Simulation summary

At the r2SCAN level, Ga2PCl (#31) (remark: doubtful: it includes the strain energy of another functional's geometry) shows a formation energy per atom of -0.48 eV atom⁻¹.